compound & system & method & remark & E(+1/0) − E$_{V}$, with E$_{V}$ of amorphous Si$_{3}$N$_{4}$ [eV] \\
\hline
an O vacancy with added N near the interface of SiO2 on Si3N4 & 0.2 Å into the amorphous Si3N4 from interface 1 & TASK & one site in one model; one charge is only metastable; the same calculation in HSE06 missed its lab check & -1.40 \\